DFT results

[r²SCAN] Ag2Cu3 in P4/mmm, (100) surface, 9.8 Å film: mean nearest-neighbour (NN) spacing = 2.527 Å, separation of the film's two opposite outermost atomic planes = 8.540 Å, shortest interatomic distance = 2.436 Å